Simulation summary

| Crystal | Symmetry | Case | Method | Remark | Result |
|---|---|---|---|---|---|
| WReO6 | P4/mmm | - | AM05 | - | average DOS within approximately ±0.4 eV of the Fermi level 0.169 states/eV per atom |
| CoNi₃Si₈ | Pm3̄m | - | MS2 | - | average DOS within approximately ±0.4 eV of the Fermi level 0.173 states/eV per atom |
| Ba₂PtAuAs₂ | P6̄m2 | neutral gold-on-platinum antisite defect, 24-atom host supercell | PW91 | - | average DOS within approximately ±0.4 eV of the Fermi level 0.259 states/eV per atom |
| LaPd2P2 | Fmmm | - | DFT-r2SCAN | - | average DOS within approximately ±0.4 eV of the Fermi level 0.293 states/eV per atom |
| ZrTiSi₂ | P2₁/m | tantalum replacing zirconium, x_Ta = 25% | DFT (LDA) | - | average DOS within approximately ±0.4 eV of the Fermi level 0.376 states/eV per atom |
| TaNb2Ru9 | P-3m1 | - | DFT (LDA) | - | average DOS within approximately ±0.4 eV of the Fermi level 1.098 states/eV per atom |
| molybdenum monophosphide (MoP) | P3m1 | - | r2SCAN+rVV10 | - | average DOS within approximately ±0.4 eV of the Fermi level 0.369 states/eV per atom |
| ThReB₄ | Cmmm | iron replacing rhenium, 1 in every 4 substituted | DFT-r2SCAN | - | average DOS within approximately ±0.4 eV of the Fermi level 0.238 states/eV per atom; spin polarization ratio near the Fermi energy -6.42 %; cell spin magnetic moment 2.666 μB; maximum site-projected spin moment 2.555 μB |
| Ga2NP | P3m1 | - | DFT-PBEsol | - | average DOS within approximately ±0.4 eV of the Fermi level 0.077 states/eV per atom |
| Ti2NbN3 | P-3m1 | S substituting for N (next to 6 Ti), 1 in 12 | DFT-PBE | - | average DOS within approximately ±0.4 eV of the Fermi level 0.427 states/eV per atom |
| VTaMoNbO8 | Cmm2 | - | DFT-PBE | doubtful | average DOS within approximately ±0.4 eV of the Fermi level 0.695 states/eV per atom; spin polarization ratio near the Fermi energy 14.53 %; mixing energy relative to VTa₂NbO₈ and VMo₂NbO₈ in the Cmm2 structure 52.70 meV/atom |
| PtPdSi₂ | Pmn2₁ | neutral palladium-on-platinum antisite defect, 32-atom host supercell | LAK | - | average DOS within approximately ±0.4 eV of the Fermi level 0.262 states/eV per atom |